DFT results

| Formula | Symmetry | Case | Theory | Remark | Lowest of the 2 distinct vacuum-referenced ionization energies [eV] | Larger of the 2 distinct ionization energies [eV] |
|---|---|---|---|---|---|---|
| cubic AlAs | F4̄3m | (111) surface plane, stepped slab, thickness 19.7 Å, in-plane cell 8.03 Å × 8.03 Å, cell angle 60° | r2SCAN | may depend on the slab's thickness; may be a surface state | 4.70 | 4.87 |
| cubic LiF | Fm3̄m | (111) surface plane, stepped slab, thickness 16.1 Å, in-plane cell 5.64 Å × 5.64 Å, cell angle 60° | r2SCAN | a lower structure may be missing; may depend on the slab's thickness; may be a surface state | 6.86 | 8.72 |
| rhombohedral LiNbO₃ | R3c | (101̄1) surface plane, LiNbO₃-type, slab thickness 16.9 Å, relaxation in 1×1 periodicity, corrugated cleavage interlocking by 0.60 Å, O outermost on each face | r2SCAN | may depend on the slab's thickness; the slab may have begun to change phase, so it may depend on the thickness; may be a surface state | 6.81 | 8.98 |